Calculated properties

ωB97X-D3(BJ) run on gaseous ZrH(vinyl)3⁺, doublet, rearranged, cation of: hydridotrivinylzirconium finished: d_min(Zr–H) = 1.832 Å, d_min(Zr–C) = 2.115 Å